Simulation summary

DFT-PBEsol gives La2BiSbO8 (I-4) (remark: doubtful: the cell and its end members may not have kept one structure) an energy of mixing from LaBiO4 and LaSbO4 in the I41/a structure of 3.372 meV/atom.